Computed values

| formula | space group | system | theory | result |
|---|---|---|---|---|
| AgAlO$_{2}$ | #33 | (001)-plane biaxial strain: -2.4% | r²SCAN | longest distance from O to its first shell of neighbours 1.755 Å; strain normal to the (001) plane 2.313 % |
| Zr$_{3}$NiO | #63 | (010)-plane biaxial strain: -0.75% | r²SCAN | longest distance from O to its first shell of neighbours 2.295 Å; strain normal to the (010) plane 0.628 % |
| SiO$_{2}$ | #20 | +1.5% uniaxial strain parallel to [001] | r²SCAN | longest distance from O to its first shell of neighbours 1.613 Å; mean transverse strain 0.021 % |
| Li$_{5}$CuO$_{4}$ | #12 | (100)-plane biaxial strain: -1.5% | HSE06 | longest distance from O to its first shell of neighbours 1.953 Å; strain normal to the (100) plane 1.139 % |
| In$_{2}$CuGa$_{3}$O$_{6}$ | #12 | (001)-plane biaxial strain: +1.5% | r²SCAN | longest distance from O to its first shell of neighbours 2.229 Å; strain normal to the (001) plane -0.548 % |
| Rh2O3(II)-type Ga$_{2}$O$_{3}$ | - | -2% uniaxial strain parallel to [001] | HSE06 | longest distance from O to its first shell of neighbours 2.167 Å; mean transverse strain 0.617 % |
| Bi$_{2}$GeO$_{5}$ | #36 | (001)-plane biaxial strain: +1% | r²SCAN | longest distance from O to its first shell of neighbours 2.808 Å; strain normal to the (001) plane -0.381 % |
| N3SO2F | Cc | at 1.5 GPa | r²SCAN+D3(BJ) | longest distance from O to its first shell of neighbours 1.417 Å |